DFT results

According to optB88-vdW on rev-vdW-DF2 geometries, an ordered monolayer of the carboxylic acid C7H6O2 (R-COOH → RCOO* + H*, R = phenyl, H* on a surface anion) on bare rutile SnO₂(110) (grafting density 4.66 molecules/nm², 2 per simulation cell) (remark: this kind of calculation missed its lab check; sensitive to the slab's thickness; such changes were mostly too negative) has a work function shift relative to the uncoated surface, from the vacuum potential step in the absence of band bending of -1.94 eV.